- β-ZrF4 (-111) surface, top Zr atom (originally bonded to 6 F) carrying 2 H (the surface has 2 F fewer), cell area 1.80 nm²: r2SCAN+rVV10 q_Bader(Zr) 2.63 e, summed ligand Bader charge -0.97 e, distance the Zr atom is displaced outwards -0.13 angstrom, length of the shortest bond between Zr and a surface atom 2.03 angstrom, residual coordination number of the Zr atom to the surface 3